Relaxed structures from a DFT study of Ca on Ga's site next to P on N's site in GaN (P63mc)

They can include metastable forms and reference structures, such as a clean host or a free molecule. Learned potentials proposed many of the starting structures, and made any amorphous part.

A periodic cell (CaGa77N77P, charge +2, net moment 1 μB), relaxed in HSE06:
156
Lattice="11.1438 -2.7574 5.1846 -1.592 -8.2721 10.3692 6.3679 -5.5148 -10.3692" pbc="T T T"
N 7.958 -6.419 -8.413
Ga 6.368 -7.32 -7.77
N 12.717 -7.362 -5.834
N 6.373 -7.343 -5.819
N 9.552 -7.338 -5.83
N 4.781 -4.581 -5.821
Ga 6.362 -9.178 -5.167
Ga 9.559 -9.166 -5.157
Ga 4.799 -6.411 -5.199
Ga 7.969 -6.42 -5.189
Ga 11.133 -6.433 -5.193
N 7.972 -6.42 -3.25
N 6.359 -9.204 -3.233
N 9.546 -9.174 -3.216
N 12.735 -9.186 -3.23
N 15.919 -9.176 -3.233
N 4.774 -6.427 -3.197
N 11.141 -6.416 -3.248
N 3.164 -3.655 -3.245
N 6.378 -3.67 -3.242
Ga 4.772 -10.107 -2.61
Ga 7.961 -10.108 -2.585
Ga 11.131 -10.114 -2.619
Ga 14.332 -10.097 -2.603
Ga 6.418 -7.374 -2.595
Ga 9.553 -7.339 -2.585
Ga 12.725 -7.338 -2.62
Ga 15.924 -7.343 -2.587
Ga 7.952 -4.596 -2.586
Ga 4.768 -4.532 -2.594
N 11.134 -10.114 -0.668
N 6.527 -7.45 -0.699
N 12.742 -7.31 -0.684
N 4.752 -4.405 -0.697
N 6.378 -12.845 -0.638
N 4.779 -10.101 -0.634
N 7.985 -10.14 -0.633
N 14.34 -10.102 -0.637
N 9.591 -7.341 -0.635
N 7.957 -4.592 -0.639
N 11.143 -4.579 -0.636
N 3.167 -1.767 -0.637
Ca 4.589 -6.542 -0.152
Ga 14.334 -11.984 -0.097
Ga 12.709 -9.148 -0.133
Ga 4.801 -11.976 0.004
Ga 7.984 -11.957 -0.003
Ga 11.152 -11.953 -0.046
Ga 6.423 -9.201 0.005
Ga 9.552 -9.178 -0.031
Ga 7.973 -6.44 -0.009
Ga 11.154 -6.415 -0.007
Ga 14.325 -6.429 -0.001
Ga 6.358 -3.66 -0.01
Ga 9.54 -3.676 0
Ga 3.212 -3.575 0.008
Ga 1.59 -0.881 0.006
N 14.332 -12.01 1.842
N 12.686 -9.115 1.8
N 9.557 -14.695 1.949
N 11.16 -11.953 1.924
N 9.541 -3.671 1.95
N 4.778 -11.941 1.955
N 7.971 -11.944 1.955
N 6.37 -9.194 1.964
N 9.554 -9.182 1.961
N 7.952 -6.433 1.957
N 11.134 -6.409 1.953
N 3.175 -3.657 1.962
N 6.354 -3.681 1.951
N 3.18 -9.23 2.058
N 1.547 -6.377 2.109
N 4.743 -6.446 2.093
Ga 14.269 -10.123 2.198
Ga 11.159 -10.099 2.427
Ga 12.743 -12.904 2.52
Ga 12.725 -7.322 2.549
Ga 6.378 -12.859 2.592
Ga 9.561 -12.862 2.571
Ga 4.815 -10.125 2.644
Ga 7.963 -10.109 2.57
Ga 6.351 -7.341 2.598
Ga 9.546 -7.331 2.563
Ga 4.768 -4.605 2.603
Ga 7.946 -4.591 2.575
Ga 11.134 -4.57 2.583
Ga 6.359 -1.851 2.574
Ga 3.191 -1.816 2.59
Ga 3.188 -7.353 2.663
Ga 1.603 -4.499 2.699
P 13.356 -10.5 4.304
N 11.635 -10.261 4.41
N 14.337 -15.619 4.541
N 12.716 -12.956 4.517
N 6.377 -12.853 4.539
N 9.558 -12.844 4.535
N 7.968 -10.114 4.535
N 9.565 -7.325 4.54
N 12.71 -7.229 4.529
N 7.955 -4.577 4.54
N 11.131 -4.534 4.537
N 1.579 -10.105 4.576
N 4.775 -10.11 4.572
N 3.156 -7.363 4.593
N 6.379 -7.357 4.566
N 1.594 -4.57 4.605
N 4.761 -4.582 4.566
Ga 12.722 -14.807 5.187
Ga 11.14 -12.056 5.231
Ga 7.957 -11.955 5.196
Ga 4.786 -11.948 5.194
Ga 3.173 -9.195 5.213
Ga 6.334 -9.182 5.199
Ga 1.583 -6.423 5.214
Ga 4.764 -6.429 5.168
Ga 7.926 -6.388 5.185
Ga 11.105 -6.313 5.191
Ga 6.348 -3.684 5.184
Ga 9.538 -3.657 5.184
Ga 9.3 -9.034 5.273
Ga 14.332 -12.297 5.392
Ga 12.465 -8.779 5.502
N 12.739 -14.699 7.127
N 7.962 -11.942 7.139
N 11.147 -11.94 7.148
N 6.376 -9.195 7.136
N 9.557 -9.187 7.133
N 4.773 -6.434 7.124
N 7.97 -6.428 7.135
N 11.151 -6.411 7.137
N 3.185 -9.195 7.152
N 1.59 -6.429 7.153
Ga 6.359 -7.352 7.749
Ga 9.535 -12.869 7.791
Ga 12.709 -12.891 7.841
Ga 1.585 -10.093 7.785
Ga 4.774 -10.111 7.787
Ga 7.938 -10.123 7.799
Ga 11.112 -10.129 7.844
Ga 3.185 -7.352 7.771
Ga 0.002 -7.342 7.781
Ga 9.567 -7.324 7.781
N 4.794 -10.085 9.73
N 7.969 -10.105 9.732
N 3.196 -7.351 9.723
N 6.368 -7.359 9.693
N 9.578 -7.363 9.706
N 11.133 -10.109 9.762
Ga 11.132 -11.945 10.398
Ga 3.199 -9.178 10.358
Ga 6.371 -9.19 10.353
Ga 9.547 -9.188 10.387
N 11.137 -11.935 12.336
N 6.365 -9.213 12.308
N 9.548 -9.187 12.334
Ga 7.959 -10.114 12.951

A periodic cell (CaGa77N77P, charge +3), relaxed in HSE06:
156
Lattice="11.1438 -2.7574 5.1846 -1.592 -8.2721 10.3692 6.3679 -5.5148 -10.3692" pbc="T T T"
N 7.968 -6.503 -8.319
Ga 6.359 -7.407 -7.725
N 12.614 -7.39 -5.853
N 6.34 -7.355 -5.8
N 9.498 -7.384 -5.804
N 4.758 -4.601 -5.759
Ga 6.366 -9.194 -5.192
Ga 7.922 -6.446 -5.16
Ga 10.999 -6.441 -5.169
Ga 4.759 -6.448 -5.148
N 6.381 -9.17 -3.25
N 9.561 -9.184 -3.223
N 12.739 -9.19 -3.226
N 15.932 -9.21 -3.231
N 4.779 -6.418 -3.215
N 7.962 -6.43 -3.218
N 11.159 -6.433 -3.232
N 6.371 -3.663 -3.223
N 3.173 -3.65 -3.21
Ga 7.959 -10.081 -2.616
Ga 11.14 -10.115 -2.592
Ga 14.319 -10.123 -2.588
Ga 4.77 -10.041 -2.621
Ga 12.719 -7.381 -2.551
Ga 6.37 -7.342 -2.579
Ga 9.544 -7.348 -2.587
Ga 4.78 -4.575 -2.593
Ga 7.955 -4.593 -2.59
Ga 15.956 -7.44 -2.469
P 5.54 -13.002 -0.741
N 7.944 -10.088 -0.651
N 4.742 -9.923 -0.715
N 3.17 -7.204 -0.679
N 11.134 -10.109 -0.637
N 14.316 -10.097 -0.643
N 6.388 -7.326 -0.631
N 9.556 -7.334 -0.641
N 12.74 -7.343 -0.631
N 4.799 -4.566 -0.644
N 7.964 -4.583 -0.64
N 11.155 -4.596 -0.645
N 3.182 -1.84 -0.616
Ga 3.199 -8.942 -0.059
Ga 11.181 -11.94 0.002
Ga 14.324 -11.932 -0.013
Ga 6.335 -9.168 -0.001
Ga 12.729 -9.185 -0.002
Ga 9.569 -9.145 -0.002
Ga 4.814 -6.386 -0.01
Ga 7.966 -6.414 0.003
Ga 11.145 -6.428 0.002
Ga 14.317 -6.424 0.034
Ga 3.205 -3.706 0.004
Ga 6.382 -3.661 -0.004
Ga 8.223 -11.766 0.121
Ga 1.571 -1.193 0.166
N 14.301 -11.91 1.939
N 3.218 -9.227 1.908
N 9.542 -9.2 1.945
N 12.718 -9.174 1.94
N 4.786 -6.44 1.942
N 11.143 -6.443 1.946
N 9.568 -3.692 1.926
N 9.546 -14.712 1.967
N 7.959 -11.963 1.971
N 11.137 -11.954 1.959
N 6.379 -9.189 1.957
N 1.603 -6.452 1.954
N 7.968 -6.425 1.958
N 3.197 -3.697 1.954
N 6.374 -3.68 1.955
N 4.807 -11.989 2.127
Ga 6.375 -12.914 2.632
Ga 9.569 -12.89 2.616
Ga 12.744 -12.858 2.571
Ga 7.954 -10.09 2.618
Ga 11.141 -10.099 2.577
Ga 14.317 -10.066 2.557
Ga 3.208 -7.361 2.582
Ga 9.548 -7.356 2.587
Ga 6.379 -7.345 2.586
Ga 12.733 -7.347 2.594
Ga 1.603 -4.607 2.59
Ga 4.787 -4.61 2.594
Ga 7.968 -4.588 2.578
Ga 11.14 -4.626 2.591
Ga 3.206 -1.885 2.63
Ga 6.365 -1.852 2.557
Ga 4.841 -10.104 2.67
N 11.136 -10.08 4.534
N 3.198 -7.366 4.53
N 9.524 -7.384 4.538
N 12.749 -7.353 4.543
N 6.371 -7.348 4.54
N 1.594 -4.589 4.534
N 4.781 -4.606 4.549
N 7.982 -4.559 4.541
N 6.382 -12.889 4.58
N 9.558 -12.875 4.563
N 12.748 -12.85 4.562
N 1.597 -10.105 4.556
N 4.777 -10.098 4.591
N 7.946 -10.126 4.556
N 11.153 -4.768 4.551
Ga 1.623 -6.42 5.121
Ga 7.946 -11.952 5.206
Ga 4.789 -11.948 5.198
Ga 11.102 -11.864 5.189
Ga 3.187 -9.185 5.211
Ga 6.37 -9.177 5.205
Ga 9.522 -9.2 5.189
Ga 12.716 -9.15 5.192
Ga 11.132 -6.55 5.196
Ga 4.782 -6.442 5.183
Ga 7.953 -6.434 5.171
Ga 9.622 -3.824 5.211
Ga 3.184 -3.701 5.197
Ga 6.362 -3.707 5.201
Ga 12.112 -14.458 5.335
Ca 14.727 -14.166 5.623
N 12.755 -14.707 7.109
N 7.965 -11.954 7.147
N 11.154 -11.954 7.133
N 6.363 -9.185 7.147
N 9.547 -9.2 7.14
N 11.148 -6.463 7.139
N 1.627 -6.396 7.092
N 4.774 -6.433 7.14
N 7.951 -6.428 7.12
N 3.171 -9.181 7.161
Ga -0.019 -7.234 7.436
Ga 9.54 -7.348 7.749
Ga 9.551 -12.865 7.778
Ga 12.75 -12.824 7.81
Ga 1.583 -10.088 7.798
Ga 4.774 -10.103 7.785
Ga 7.946 -10.116 7.764
Ga 11.147 -10.104 7.768
Ga 6.368 -7.351 7.77
Ga 3.185 -7.345 7.761
N 4.768 -10.088 9.746
N 7.944 -10.113 9.714
N 11.15 -10.104 9.726
N 3.167 -7.351 9.728
N 6.369 -7.353 9.73
N 9.543 -7.308 9.684
Ga 9.529 -9.142 10.237
Ga 7.965 -11.957 10.336
Ga 11.137 -11.948 10.344
Ga 3.175 -9.195 10.389
Ga 6.366 -9.187 10.359
N 9.521 -9.082 12.156
N 11.126 -11.914 12.341
N 6.388 -9.2 12.359
Ga 8.032 -10.108 12.773
N 8.718 -10.433 14.649

A periodic cell (CaGa77N77P, charge +1), relaxed in HSE06:
156
Lattice="11.1438 -2.7574 5.1846 -1.592 -8.2721 10.3692 6.3679 -5.5148 -10.3692" pbc="T T T"
N 7.965 -6.495 -8.355
Ga 6.365 -7.393 -7.748
N 12.662 -7.382 -5.853
N 6.348 -7.357 -5.81
N 9.522 -7.384 -5.812
N 4.741 -4.622 -5.728
Ga 6.362 -9.196 -5.2
Ga 7.937 -6.455 -5.159
Ga 11.046 -6.441 -5.182
Ga 4.761 -6.462 -5.145
N 6.384 -9.171 -3.264
N 9.55 -9.197 -3.226
N 12.738 -9.194 -3.232
N 15.936 -9.201 -3.236
N 4.781 -6.433 -3.21
N 7.963 -6.437 -3.215
N 11.155 -6.445 -3.241
N 3.174 -3.673 -3.212
N 6.37 -3.665 -3.226
Ga 4.775 -10.056 -2.631
Ga 7.941 -10.106 -2.607
Ga 11.134 -10.116 -2.591
Ga 14.334 -10.115 -2.601
Ga 6.372 -7.353 -2.574
Ga 9.545 -7.36 -2.587
Ga 12.728 -7.375 -2.574
Ga 4.782 -4.584 -2.598
Ga 7.956 -4.594 -2.597
Ga 15.945 -7.431 -2.45
N 4.733 -9.781 -0.76
P 5.722 -12.906 -0.683
N 14.314 -10.103 -0.651
N 3.151 -7.185 -0.678
N 11.145 -4.609 -0.673
N 7.932 -10.065 -0.646
N 11.123 -10.111 -0.639
N 6.397 -7.292 -0.627
N 9.554 -7.343 -0.64
N 12.737 -7.349 -0.646
N 4.797 -4.567 -0.646
N 7.966 -4.571 -0.646
N 3.188 -1.871 -0.632
Ga 3.178 -8.936 -0.069
Ga 11.1 -11.946 0.001
Ga 14.302 -11.939 -0.021
Ga 9.541 -9.171 -0.002
Ga 12.722 -9.193 -0.011
Ga 6.334 -9.135 -0.008
Ga 4.806 -6.386 -0.012
Ga 7.975 -6.4 0.003
Ga 11.141 -6.434 -0.006
Ga 14.313 -6.433 0.035
Ga 3.196 -3.706 -0.004
Ga 6.378 -3.656 -0.007
Ga 7.918 -11.826 0.086
Ga 1.562 -1.141 0.076
Ca 3.854 -11.366 0.478
N 14.298 -11.916 1.922
N 3.224 -9.21 1.911
N 9.537 -9.202 1.95
N 12.716 -9.184 1.934
N 11.139 -6.454 1.936
N 1.597 -6.449 1.948
N 4.783 -6.435 1.944
N 9.577 -3.695 1.912
N 9.547 -14.713 1.961
N 7.943 -11.953 1.997
N 11.132 -11.962 1.959
N 6.369 -9.18 1.967
N 7.97 -6.419 1.96
N 3.193 -3.698 1.952
N 6.377 -3.68 1.953
N 4.777 -11.945 2.348
Ga 6.374 -1.846 2.55
Ga 6.359 -12.908 2.637
Ga 9.544 -12.879 2.597
Ga 12.748 -12.869 2.558
Ga 7.947 -10.1 2.615
Ga 11.135 -10.109 2.573
Ga 14.316 -10.079 2.56
Ga 3.201 -7.355 2.583
Ga 9.549 -7.358 2.585
Ga 12.726 -7.354 2.591
Ga 6.38 -7.337 2.59
Ga 1.597 -4.606 2.587
Ga 4.786 -4.604 2.593
Ga 7.986 -4.578 2.578
Ga 11.156 -4.622 2.582
Ga 3.192 -1.874 2.612
Ga 4.835 -10.069 2.746
N 15.063 -15.867 4.347
N 12.766 -12.848 4.549
N 1.615 -10.122 4.528
N 11.133 -10.098 4.533
N 3.189 -7.359 4.532
N 9.519 -7.393 4.538
N 12.736 -7.354 4.539
N 6.373 -7.333 4.548
N 11.149 -4.782 4.532
N 1.592 -4.595 4.53
N 4.785 -4.603 4.55
N 8.004 -4.544 4.542
N 6.391 -12.904 4.603
N 9.558 -12.877 4.553
N 7.938 -10.124 4.561
N 4.779 -10.065 4.656
Ga 1.6 -6.429 5.138
Ga 4.786 -11.952 5.173
Ga 7.948 -11.958 5.2
Ga 11.112 -11.899 5.179
Ga 3.172 -9.175 5.228
Ga 6.381 -9.16 5.228
Ga 9.521 -9.208 5.183
Ga 12.701 -9.146 5.187
Ga 11.122 -6.537 5.192
Ga 4.773 -6.441 5.191
Ga 7.965 -6.415 5.172
Ga 3.182 -3.7 5.194
Ga 6.378 -3.705 5.192
Ga 9.67 -3.742 5.174
Ga 12.298 -14.528 5.277
N 12.778 -14.714 7.102
N 7.967 -11.952 7.142
N 11.159 -11.963 7.123
N 9.547 -9.202 7.132
N 11.142 -6.465 7.138
N 1.599 -6.419 7.088
N 4.758 -6.44 7.15
N 7.946 -6.429 7.124
N 3.164 -9.18 7.173
N 6.368 -9.18 7.165
Ga -0.026 -7.346 7.524
Ga 9.55 -12.875 7.761
Ga 12.765 -12.838 7.784
Ga 1.57 -10.106 7.783
Ga 4.769 -10.103 7.785
Ga 7.951 -10.117 7.77
Ga 11.145 -10.112 7.759
Ga 9.537 -7.353 7.752
Ga 3.15 -7.341 7.787
Ga 6.356 -7.347 7.785
N 4.763 -10.079 9.75
N 7.947 -10.11 9.71
N 11.147 -10.118 9.701
N 6.328 -7.351 9.741
N 9.532 -7.319 9.686
N 3.066 -7.327 9.75
Ga 7.972 -11.95 10.338
Ga 11.142 -11.975 10.31
Ga 9.539 -9.158 10.264
Ga 3.15 -9.183 10.375
Ga 6.372 -9.191 10.375
N 11.141 -11.989 12.239
N 9.547 -9.106 12.166
N 6.412 -9.215 12.367
Ga 8.083 -10.124 12.869

A periodic cell (CaGa77N77P, charge +2, net moment 1 μB), relaxed in HSE06:
156
Lattice="11.1438 -2.7574 5.1846 -1.592 -8.2721 10.3692 6.3679 -5.5148 -10.3692" pbc="T T T"
N 7.957 -6.48 -8.313
Ga 6.32 -7.369 -7.722
N 9.552 -7.353 -5.791
N 12.698 -7.355 -5.821
N 6.355 -7.349 -5.795
N 4.771 -4.61 -5.808
Ga 6.379 -9.184 -5.188
Ga 9.557 -9.189 -5.18
Ga 4.768 -6.431 -5.167
Ga 7.956 -6.438 -5.161
Ga 11.14 -6.439 -5.159
N 6.389 -9.175 -3.248
N 9.562 -9.173 -3.225
N 12.732 -9.191 -3.232
N 15.914 -9.2 -3.228
N 4.769 -6.444 -3.221
N 7.962 -6.425 -3.219
N 11.149 -6.43 -3.223
N 3.179 -3.706 -3.245
N 6.361 -3.673 -3.234
Ga 7.971 -10.085 -2.631
Ga 11.144 -10.096 -2.612
Ga 14.32 -10.106 -2.596
Ga 4.787 -10.049 -2.599
Ga 15.936 -7.351 -2.586
Ga 6.373 -7.339 -2.589
Ga 9.555 -7.329 -2.595
Ga 12.743 -7.347 -2.602
Ga 4.781 -4.605 -2.607
Ga 7.956 -4.584 -2.598
N 7.99 -9.991 -0.651
N 4.801 -9.916 -0.704
N 4.79 -4.6 -0.652
N 11.132 -4.587 -0.67
N 3.191 -1.937 -0.666
N 11.13 -10.085 -0.639
N 14.318 -10.107 -0.64
N 3.163 -7.321 -0.635
N 6.395 -7.287 -0.642
N 9.565 -7.292 -0.641
N 12.732 -7.34 -0.645
N 7.96 -4.561 -0.647
Ca 4.955 -12.056 -0.156
Ga 14.362 -11.934 -0.004
Ga 3.199 -9.173 -0.011
Ga 6.346 -9.094 0.009
Ga 9.593 -9.071 0.017
Ga 12.766 -9.146 0.004
Ga 4.778 -6.436 -0.01
Ga 7.966 -6.385 0.004
Ga 11.159 -6.4 -0.003
Ga 14.338 -6.442 -0.017
Ga 3.189 -3.79 0.003
Ga 6.372 -3.678 0
Ga 11.401 -11.786 0.109
Ga 1.575 -1.276 0.204
Ga 8.232 -11.542 0.321
N 14.312 -11.942 1.933
N 3.199 -9.197 1.942
N 4.779 -6.429 1.943
N 3.191 -3.677 1.942
N 9.551 -3.696 1.928
N 9.54 -14.702 1.964
N 11.139 -11.943 1.966
N 6.377 -9.18 1.964
N 9.548 -9.181 1.963
N 12.723 -9.197 1.951
N 1.59 -6.43 1.961
N 7.957 -6.428 1.954
N 11.143 -6.433 1.955
N 6.365 -3.67 1.951
N 4.805 -11.966 2.086
N 8.002 -11.898 2.111
Ga 12.764 -12.886 2.618
Ga 4.784 -10.128 2.599
Ga 11.135 -10.081 2.628
Ga 14.323 -10.108 2.604
Ga 3.196 -7.364 2.562
Ga 12.728 -7.358 2.589
Ga 6.363 -7.34 2.598
Ga 9.545 -7.328 2.596
Ga 1.588 -4.583 2.567
Ga 4.782 -4.602 2.593
Ga 7.957 -4.595 2.595
Ga 11.142 -4.592 2.563
Ga 6.375 -1.846 2.612
Ga 6.358 -12.874 2.662
Ga 9.582 -12.892 2.663
Ga 7.949 -10.021 2.704
Ga 3.204 -1.869 2.657
N 14.167 -15.732 4.473
N 1.608 -10.128 4.51
N 3.2 -7.361 4.517
N 9.531 -7.364 4.546
N 12.709 -7.363 4.546
N 1.597 -4.555 4.504
N 4.769 -4.598 4.546
N 7.929 -4.637 4.545
N 11.13 -4.597 4.54
N 6.39 -12.878 4.593
N 9.564 -12.87 4.581
N 12.742 -12.869 4.55
N 4.781 -10.106 4.562
N 7.952 -10.092 4.612
N 11.129 -10.115 4.561
N 6.357 -7.361 4.554
Ga 3.183 -9.203 5.145
Ga 1.623 -6.394 5.054
Ga 12.723 -14.729 5.176
Ga 4.774 -11.952 5.171
Ga 11.16 -11.953 5.203
Ga 7.965 -11.946 5.21
Ga 6.345 -9.185 5.214
Ga 9.55 -9.189 5.217
Ga 12.721 -9.2 5.194
Ga 11.105 -6.471 5.182
Ga 4.777 -6.432 5.165
Ga 7.939 -6.449 5.191
Ga 6.362 -3.677 5.179
Ga 9.49 -3.694 5.187
N 1.642 -6.362 6.986
N 12.742 -14.718 7.13
N 11.152 -11.946 7.147
N 3.163 -9.201 7.115
N 7.952 -6.436 7.147
N 11.133 -6.428 7.129
N 7.96 -11.937 7.15
N 6.354 -9.185 7.163
N 9.55 -9.186 7.158
N 4.769 -6.43 7.151
Ga 0.057 -7.368 7.381
Ga 3.164 -7.349 7.62
Ga 12.756 -12.881 7.743
Ga 1.579 -10.152 7.708
Ga 9.55 -12.865 7.758
Ga 4.762 -10.114 7.76
Ga 7.953 -10.106 7.78
Ga 11.141 -10.11 7.771
Ga 6.364 -7.35 7.762
Ga 9.546 -7.351 7.776
P 0.957 -7.744 9.492
N 2.678 -7.511 9.598
N 4.758 -10.09 9.722
N 7.947 -10.092 9.735
N 11.139 -10.103 9.738
N 6.357 -7.35 9.722
N 9.557 -7.346 9.73
Ga 11.15 -11.986 10.268
Ga 7.963 -11.94 10.353
Ga 3.174 -9.307 10.419
Ga 6.355 -9.194 10.37
Ga 9.53 -9.177 10.351
N 11.138 -12.013 12.21
N 6.347 -9.182 12.304
N 9.549 -9.187 12.352
Ga 7.913 -10.144 12.948

A periodic cell (CaGa77N77P, net moment 1 μB), relaxed in HSE06:
156
Lattice="11.1438 -2.7574 5.1846 -1.592 -8.2721 10.3692 6.3679 -5.5148 -10.3692" pbc="T T T"
N 7.96 -6.494 -8.33
Ga 6.341 -7.374 -7.737
N 6.36 -7.353 -5.801
N 9.545 -7.366 -5.801
N 12.658 -7.373 -5.837
N 4.762 -4.617 -5.766
Ga 6.386 -9.191 -5.196
Ga 4.773 -6.446 -5.155
Ga 7.96 -6.447 -5.166
Ga 11.12 -6.441 -5.171
N 6.406 -9.18 -3.259
N 9.57 -9.186 -3.228
N 12.743 -9.192 -3.239
N 15.923 -9.202 -3.233
N 4.785 -6.441 -3.212
N 7.972 -6.434 -3.219
N 11.157 -6.438 -3.227
N 3.186 -3.673 -3.219
N 6.374 -3.673 -3.239
Ga 7.977 -10.101 -2.597
Ga 11.156 -10.107 -2.594
Ga 14.329 -10.114 -2.601
Ga 4.787 -10.044 -2.633
Ga 6.385 -7.351 -2.581
Ga 12.751 -7.355 -2.596
Ga 9.564 -7.347 -2.589
Ga 4.789 -4.594 -2.601
Ga 7.964 -4.591 -2.602
Ga 15.924 -7.38 -2.522
N 4.803 -9.797 -0.758
P 6.598 -12.988 -0.738
N 7.971 -4.57 -0.651
N 11.151 -4.593 -0.671
N 11.168 -10.096 -0.637
N 14.333 -10.103 -0.648
N 8.025 -10.019 -0.635
N 3.163 -7.279 -0.643
N 6.418 -7.291 -0.636
N 9.582 -7.31 -0.639
N 12.75 -7.343 -0.643
N 4.801 -4.6 -0.648
N 3.202 -1.894 -0.632
Ga 11.215 -11.931 0.009
Ga 14.34 -11.935 -0.018
Ga 12.756 -9.177 -0.001
Ga 3.192 -9.1 -0.031
Ga 6.398 -9.123 -0.006
Ga 9.608 -9.123 0.006
Ga 4.8 -6.43 -0.014
Ga 7.989 -6.395 0.001
Ga 11.169 -6.415 -0.004
Ga 14.334 -6.433 0.015
Ga 3.213 -3.73 -0.002
Ga 6.379 -3.668 -0.007
Ca 4.489 -11.785 0.082
Ga 8.213 -11.755 0.147
Ga 1.548 -1.219 0.139
N 14.316 -11.923 1.921
N 3.215 -9.205 1.933
N 4.789 -6.441 1.942
N 11.152 -6.435 1.949
N 3.2 -3.689 1.948
N 6.373 -3.68 1.948
N 9.558 -3.703 1.914
N 9.54 -14.702 1.959
N 8.018 -11.922 2.047
N 11.164 -11.943 1.961
N 6.385 -9.193 1.96
N 9.569 -9.185 1.96
N 12.74 -9.18 1.95
N 1.599 -6.438 1.957
N 7.971 -6.435 1.953
N 4.799 -11.963 2.246
Ga 6.4 -12.886 2.635
Ga 9.595 -12.876 2.633
Ga 12.758 -12.871 2.583
Ga 7.974 -10.077 2.639
Ga 11.158 -10.105 2.596
Ga 14.328 -10.099 2.593
Ga 3.202 -7.364 2.571
Ga 6.379 -7.354 2.589
Ga 9.56 -7.348 2.591
Ga 12.739 -7.349 2.595
Ga 1.601 -4.592 2.575
Ga 4.789 -4.609 2.589
Ga 7.965 -4.599 2.591
Ga 11.144 -4.597 2.577
Ga 3.206 -1.866 2.629
Ga 6.361 -1.843 2.582
Ga 4.803 -10.102 2.663
N 14.063 -15.795 4.418
N 12.769 -12.883 4.544
N 1.619 -10.122 4.521
N 3.198 -7.363 4.521
N 6.358 -7.374 4.543
N 9.531 -7.393 4.543
N 12.728 -7.347 4.55
N 7.919 -4.66 4.54
N 11.09 -4.675 4.54
N 1.605 -4.578 4.516
N 4.769 -4.612 4.54
N 6.406 -12.891 4.591
N 9.578 -12.875 4.574
N 4.777 -10.091 4.605
N 7.956 -10.113 4.578
N 11.149 -10.12 4.551
Ga 1.628 -6.411 5.111
Ga 12.653 -14.755 5.152
Ga 4.79 -11.958 5.16
Ga 7.977 -11.957 5.197
Ga 11.174 -11.958 5.189
Ga 3.181 -9.185 5.198
Ga 6.367 -9.192 5.212
Ga 9.553 -9.215 5.194
Ga 12.721 -9.174 5.189
Ga 7.943 -6.469 5.181
Ga 11.106 -6.492 5.183
Ga 4.779 -6.443 5.178
Ga 3.194 -3.684 5.191
Ga 6.36 -3.694 5.172
Ga 9.497 -3.725 5.17
N 12.759 -14.724 7.119
N 11.168 -11.954 7.14
N 7.973 -11.949 7.142
N 9.558 -9.199 7.145
N 1.632 -6.398 7.053
N 4.781 -6.431 7.133
N 7.961 -6.441 7.132
N 11.143 -6.444 7.133
N 3.168 -9.177 7.155
N 6.365 -9.189 7.155
Ga -0.022 -7.332 7.417
Ga 9.564 -12.872 7.756
Ga 12.769 -12.884 7.75
Ga 1.579 -10.107 7.776
Ga 4.766 -10.112 7.771
Ga 7.957 -10.115 7.767
Ga 11.152 -10.115 7.772
Ga 6.37 -7.351 7.771
Ga 9.551 -7.356 7.765
Ga 3.184 -7.335 7.773
N 4.761 -10.102 9.724
N 7.948 -10.108 9.711
N 11.146 -10.103 9.735
N 3.257 -7.331 9.739
N 6.396 -7.349 9.715
N 9.563 -7.333 9.71
Ga 11.158 -11.979 10.293
Ga 7.973 -11.947 10.342
Ga 6.355 -9.186 10.345
Ga 9.518 -9.165 10.311
Ga 3.178 -9.183 10.379
N 11.139 -11.989 12.235
N 6.337 -9.18 12.285
N 9.488 -9.149 12.263
Ga 7.906 -10.141 12.912
